DFT results

According to r2SCAN, MgPtZn11 (space group C2/m) has a states at the Fermi level per eV per atom of its element (Pt 5d) of 0.17 and a states at the Fermi level per eV per atom of its element (Zn 3d) of 0.008. According to r2SCAN, YPt4CuAl2 (space group R-3m) has a unscreened plasma energy of free electrons of 4.90 eV, a least unscreened plasma energy over polarisations of 3.20 eV, a lowest plasmon of 17.35 eV, a plasmonic quality −ε1/ε2 at 633 nm of 0.44, a sunlight absorbed by an opaque piece of 35 % and a daylight through a 10 nm film of 25 %. According to r²SCAN shifted to the HSE06 gap, CaPdIO6 (space group P-31c) has a calculated onset above band gap of 0.00 eV, an onset of direct absorption at 10 per μm of 2.69 eV, a direct absorption at 589 nm of 0.00 per μm and an efficiency of an ideal solar cell 0.5 μm thick by direct absorption of 13.8 %. At the r2SCAN level, AgCa2Cs3F9 (space group C2/m) shows a volume of 18.2 Å³ per atom. According to r2SCAN, FePa2S6 (space group P2_1/c) has a nearest neighbours (Fe–S) of 2.39 Å and a nearest neighbours (Pa–S) of 2.59 Å. According to r2SCAN, Cu2GaZr (space group P6_3/mmc) has a bulk modulus of 141 GPa. At the r²SCAN+rVV10 shifted to the HSE06 gap level, C8H9BCuF6N4 (space group P4/nbm) shows a refractive index at long wavelengths of 1.58, an electronic permittivity of 2.49, a refractive index at 589 nm of 1.60, a birefringence at long wavelengths of 0.007, a birefringence at 589 nm of 0.004 and a Abbe number of 39. According to r2SCAN, Ca2Pt4CuAs3 (space group P-4m2) has a nearest neighbours (Pt–As) of 2.41 Å, a nearest neighbours (Pt–Cu) of 2.49 Å and a nearest neighbours (Ca–Cu) of 3.25 Å.